Computed values

| compound | case | functional | remark | O 1s XPS binding energy shift (initial-state approximation) referenced to the mean of all O sites in the defect-free film [eV] | defect-induced initial-state shift in the O 1s binding energy of the same atom [eV] |
|---|---|---|---|---|---|
| amorphous InGaZnO4 (cooled at 3 K/ps) | O atom (bonded to 1 In, 2 Ga and 1 Zn; 2.74 Å from the defect) at an O vacancy holding two H (charge 0; as two H on metals; the missing O was bonded to 1 In, 1 Ga and 2 Zn; nearest metals Ga at 1.9 Å, Zn at 2.2 Å, In at 2.4 Å, Zn at 2.5 Å and Ga at 3.5 Å) | DFT-r2SCAN | not checked against measurements; a learned potential made the glass; with the core hole its sign may differ | 0.43 | 0.09 |